First-principles data

isolated Mo adatom on Cu(111)
functional: r²SCAN+rVV10
remark: this method missed its lab check on barriers
minimum activation energy for surface diffusion by hopping: 0.021 eV